r2SCAN run on YHf2N3, (11-20) film, about 10 Å thick (on the ordered crystal's own axes) finished: work function = 3.1 eV
HSE06 run on hexagonal TiS (space group P6_3/mmc), (11-20) facet, film thickness 11.2 Å finished: work function = 3.6 eV